Simulation summary

## hydroxylated (101) face of α-cristobalite SiO$_2$ with 4.9 OH nm⁻² present as single silanols, band of the Ru-O stretch of OH bonded to Ru (mixed with the skeletal bend at C bonded to O and Ru; skeletal bend at Ru bonded to two C and three O; one mode per cell) at the reacting site after the step O-Ru(C5H5)(CO)2* + H2O → O-Ru(OH)(CO)2* + CpH (earlier: RuCpEt(CO)2 binds at O-H and loses Et as C2H6), 1.6 nm² cell
rev-vdW-DF2 results
remark: such values missed their lab check in r2SCAN+rVV10; the product may have lower forms; less sure, as it couples to atoms that were held
harmonic wavenumber: 486 cm-1